Calculated properties

With DFT-PBEsol, we obtain for ferroelectric LiTaO₃ (R3c) an a-axis lattice constant of 5.144 angstrom, a unit-cell edge length c of 13.78 angstrom, a ρ_calc of 7.442 g/cc, an average nearest-neighbor distance ⟨d_NN⟩ of 1.945 angstrom, a minimum first-shell distance around Li of 2.038 angstrom and a longest Li–X distance (X = first-shell neighbor) of 2.285 angstrom. Measurements on it find a = 5.154, c = 13.784 Å (298 K, melt Ta/Li ratio 1.000) and a density of 7.46 g/cm³ (trigonal (3m), single crystal).
With r2SCAN+rVV10, we obtain for BaHfFe₂Si₂ (P4mm) (-1.6% isotropic strain within the (100) plane) a N(E) within ~0.2 eV of E_F of 0.662 states/eV per atom.